Computed values

CuBa₂Br₆ (I4/mmm, tetragonal); r2SCAN; density of states within about 0.2 eV of the Fermi energy: 0.339 states/eV per atom
AgLa₂As₂O (C2/m, monoclinic), +1.6% axial strain in the [001] direction; PBEsol; V/N: 22 Å³/atom